DFT results

1. Ge dangling bond (backed by two Si and one Ge) with added NH2 near the interface of SiO2 on relaxed Si0.5Ge0.5(001), z = 0.9 Å into Si0.5Ge0.5, with z = 0 at interface 1: r²SCAN (remark: one site in one model; this method missed its lab check) N-H bond length (charge state 0) 1.013 Å, harmonic N-H stretch wavenumber (charge state 0) 3547 cm-1, anharmonic N-H stretch wavenumber (charge state 0) 3405 cm-1, harmonic N-D stretch wavenumber (charge state 0) 2592 cm-1, anharmonic N-D stretch wavenumber (charge state 0) 2515 cm-1
2. H-decorated N_Si near the interface of SiO2 on Si(001), interface model 3, at a depth of 0.8 Å in amorphous SiO2 from interface 1: r²SCAN (remark: one site in one model; this method missed its lab check) N-H bond length (charge state 0) 1.019 Å, harmonic N-H stretch wavenumber (charge state 0) 3346 cm-1, anharmonic N-H stretch wavenumber (charge state 0) 3127 cm-1, harmonic N-D stretch wavenumber (charge state 0) 2445 cm-1, anharmonic N-D stretch wavenumber (charge state 0) 2329 cm-1
3. a Ga dangling bond (backed by three N) with added NH2 near the interface of Al2O3 on Al0.25Ga0.75N(0001), 0.8 Å into the Al0.25Ga0.75N from interface 1, the Ga face, (0001), of Al0.25Ga0.75N against Al2O3: r²SCAN (remark: one site in one model; the passivant also bonds to other atoms; its depth differs with its charge; this method missed its lab check) N-H bond length (charge state 0) 1.020 Å, harmonic N-H stretch wavenumber (charge state 0) 3433 cm-1, anharmonic N-H stretch wavenumber (charge state 0) 3283 cm-1, harmonic N-D stretch wavenumber (charge state 0) 2509 cm-1, anharmonic N-D stretch wavenumber (charge state 0) 2428 cm-1
4. N on Si's site with added H near the interface of SiO2 on Si0.75Ge0.25(001) strained to Si, z = 2.4 Å into Si0.75Ge0.25, with z = 0 at interface 1: r²SCAN (remark: one site in one model; this method missed its lab check) N-H bond length (charge state 0) 1.020 Å, harmonic N-H stretch wavenumber (charge state 0) 3262 cm-1, anharmonic N-H stretch wavenumber (charge state 0) 2988 cm-1, harmonic N-D stretch wavenumber (charge state 0) 2384 cm-1, anharmonic N-D stretch wavenumber (charge state 0) 2240 cm-1